First-principles data

Cs₂F₆HgPd in No. 139 / DFT-r2SCAN / field gradient Vzz (Cs) -0.116 ×10²¹ V/m² / quadrupole coupling size (Cs) 0.0096 MHz / highest NQR line (Cs) 0.0021 MHz / field gradient Vzz (Hg) -38.6 ×10²¹ V/m² / field gradient's asymmetry (Hg) 0.00
CoAl(110) on LiAlO2(100) (γ-LiAlO2 structure) / r2SCAN+rVV10 (remark: this method failed a lab check: a work of adhesion's change between two substrates) / work of separation 0.88 J/m² / work of adhesion (at most twice the metal's surface energy) 0.88 J/m² / contact angle 132 degrees